When TiO2 (rutile) ((101) film at +2% biaxial strain, space group P1) is calculated with DFT (LDA) (remark: not checked against measurements; its symmetry isn't settled), the energy of the strained cell relative to the stress-free cell is 28.9 meV per formula unit and the average in-plane stress σ_avg (> 0 for tension) is 7.1 GPa.